Simulation summary

HSE06 gives substitutional Os on the Hf site (Os_Hf) in baddeleyite-type HfO2 (charge -1, spin 1/2, about C1 symmetry, nucleus: Hf with 7 O at 2.03 to 2.26 Å, 3.33 Å from the atom with the most spin) (remark: hardly checked against measurements for such a metal; the isotropic part lacks core polarization) an isotropic ¹⁷⁷Hf hyperfine coupling a of 13.0 MHz and an axial ¹⁷⁷Hf hyperfine coupling b (A∥ = a + 2b) of 0.57 MHz.